Calculated properties

We ran r²SCAN+rVV10 on C₈H₄Br₂O₂ [C2/c] and found that its hole eff. mass (b direction) is 2.1 m₀, its hole band mass in a direction inclined at 10° to [001] is 4.3 m₀ and its hole mass 10° off the bc-plane normal is 12 m₀.
We ran r²SCAN+rVV10 on C₂₀H₂₆N₁₀O₁₄ [P1̄] and found that its mean atomic volume is 8.6 A^3/atom.